Calculated properties

a free-standing rutile (P42/mnm) TiO2(110) slab with 6 cation layers (2×1 cell, bare, doped with 1 La for Ti and 1 interstitial H per 38 Å² cell, dopants in the middle layers) was studied in r²SCAN on r²SCAN+rVV10 geometries (remark: not checked against measurements), where its solution energy (taking up hexagonal La2O3 and H2O and giving off rutile TiO2) equals 1.531 eV per La and its doping-induced change in vacuum-level offset (absolute value) equals 1.81 eV.